Calculations on interstitial hydrogen paired with a substitutional calcium impurity at the hafnium site in monoclinic HfO2 (most stable geometry for each charge state) with DFT (r2SCAN) (remark: the pair may not be bound; not checked against measurements) yield a relaxation volume of the defect with charge -3, electron chemical potential at the VBM of 14.6 Å3, a relaxation volume in charge state -3 with the Fermi level at the conduction band minimum of 12.0 Å3, a dΔE_f/dε for (001) in-plane biaxial strain (positive in tension), q = -3, ε_F = 0 at the VBM of -244 meV/% and a dE_f/dε (uniaxial stress ∥ [100], tensile ε > 0, q = -3, E_F = E_VBM) of -192 meV/%.